First-principles data

Calculations on the band of the Si-O stretch of O bonded to Hf and Si (mixed with the bend of OH bonded to Si; 2 modes per cell) at the reacting site before the step O-H* + O-Hf(NEtMe)3* → (O)2Hf(NEtMe)2* + HNEtMe (earlier: Hf(NEtMe)4 binds at O-H and loses NEtMe as HNEtMe) on amorphous SiO2 surface carrying 4.1 × 10¹⁴ OH/cm² (1.5 nm² cell) with r²SCAN+rVV10 (remark: not checked against measurements; one small patch, and a learned potential made the glass) yield an IR intensity per cell with the field normal to the surface of 260 km/mol.